Computed values

| compound | symmetry | system | theory | remark | mean radial displacement of the defect's first coordination shell (positive outward) [angstrom] | maximum host-atom displacement [angstrom] |
|---|---|---|---|---|---|---|
| tetragonal Mn2IrRhCo2Al2 | P-4m2, No. 115 | neutral Co-on-Al antisite defect (Co_Al), periodic cell with 32 atoms | DFT-PBEsol | - | -0.030 | 0.073 |
| trigonal HfZrCN | P3m1, No. 156 | neutral Hf vacancy (V_Hf) (next to 3 C and 3 N), periodic cell with 32 atoms | DFT-r2SCAN | - | 0.105 | 0.120 |
| α2-Ti3Al | - | neutral Al-on-Ti antisite defect (Al_Ti), periodic cell with 24 atoms | DFT-r2SCAN | - | -0.005 | 0.060 |
| Ti2BN | Cmcm | neutral B-on-N antisite, 32-atom cell | DFT-r2SCAN | - | 0.031 | 0.088 |
| tetragonal Rh8Pd | I4/mmm, No. 139 | neutral Rh vacancy (V_Rh) (next to 1 Pd and 11 Rh), periodic cell with 27 atoms | DFT-r2SCAN | - | -0.049 | 0.069 |
| monoclinic Mg8YZn4 | C2/m, No. 12 | neutral Mg vacancy (V_Mg) (site 2 of 4), periodic cell with 52 atoms | DFT-r2SCAN | - | -0.021 | 0.186 |
| orthorhombic In4NAs3 | Amm2, No. 38 | neutral In-on-As antisite defect (In_As) (site 1 of 2), periodic cell with 32 atoms | DFT-r2SCAN | - | 0.179 | 0.309 |
| Ti5TaAl2C4 | P-3m1 | neutral C vacancy (next to 6 Ti), 48-atom cell | DFT-r2SCAN | - | 0.074 | 0.077 |
| monoclinic Cs2NaLi3As2 | Pm, No. 6 | neutral Na-on-As antisite defect (Na_As) (next to 4 Li and 2 Na), periodic cell with 32 atoms | DFT-r2SCAN | - | 0.142 | 0.668 |
| tetragonal Mg3WRh4 | I4/mmm, No. 139 | neutral W-on-Rh antisite defect (W_Rh), periodic cell with 32 atoms | DFT-r2SCAN | - | 0.019 | 0.097 |
| tetragonal InSn2Se4 | I-42d, No. 122 | neutral Sn-on-In antisite defect (Sn_In), periodic cell with 28 atoms | DFT-PBEsol | - | 0.078 | 0.561 |
| tetragonal FeCo4Al5 | P4/mmm, No. 123 | neutral Fe vacancy (V_Fe), periodic cell with 40 atoms | DFT-PBEsol | - | -0.020 | 0.034 |
| triclinic Pt5S4Se3Te3 | P1, No. 1 | neutral Pt vacancy (V_Pt) (next to 2 S, 2 Se and 2 Te), periodic cell with 30 atoms | r2SCAN+D3(BJ) | doubtful: the cell, or its vacuum, may be too small for this result | 0.066 | 0.453 |
| tetragonal Mo2Si | I4/mcm, No. 140 | neutral Mo vacancy (V_Mo), periodic cell with 24 atoms | DFT-r2SCAN | - | -0.018 | 0.175 |
| monoclinic RbK3Cu2As2 | Pm, No. 6 | neutral Rb vacancy (V_Rb), periodic cell with 32 atoms | DFT-r2SCAN | - | -0.088 | 0.644 |
| rhombohedral Al4Ti2C5 | R-3m, No. 166 | neutral C vacancy (V_C) (next to 3 Al and 3 Ti), periodic cell with 33 atoms | DFT-r2SCAN | - | 0.142 | 0.176 |
| triclinic Pt3Cu7 | P-1, No. 2 | neutral Pt vacancy (V_Pt) (next to 10 Cu and 2 Pt), periodic cell with 30 atoms | DFT-r2SCAN | - | -0.048 | 0.094 |
| monoclinic PbSn2S2Se | P21, No. 4 | neutral Se-on-S antisite defect (Se_S), periodic cell with 24 atoms | DFT-PBEsol | - | 0.047 | 0.105 |
| triclinic TaMo3Se6Te2 | P1, No. 1 | neutral Se vacancy (V_Se) (site 5 of 6), periodic cell with 24 atoms | r2SCAN+rVV10 | - | -0.153 | 0.202 |
| monoclinic Ga8P3As5 | Cm, No. 8 | neutral P-on-As antisite defect (P_As) (site 2 of 5), periodic cell with 32 atoms | DFT-r2SCAN | - | -0.055 | 0.065 |
| orthorhombic K2CdSn | Cmcm, No. 63 | neutral Cd vacancy (V_Cd), periodic cell with 32 atoms | DFT-r2SCAN | - | 0.303 | 0.303 |
| willemite-II Si3N4 | I-43d, No. 220 | neutral N vacancy (V_N), periodic cell with 28 atoms | DFT-r2SCAN | - | -0.049 | 0.071 |
| monoclinic TaPt2SSe5 | Cm, No. 8 | neutral Pt vacancy (V_Pt) (next to 1 S and 5 Se), periodic cell with 36 atoms | r2SCAN+D3(BJ) | - | 0.042 | 0.757 |
| triclinic Sn5Ge11 | P1, No. 1 | neutral Sn vacancy (V_Sn) (site 1 of 5), periodic cell with 48 atoms | DFT-PBEsol | - | -0.603 | 0.625 |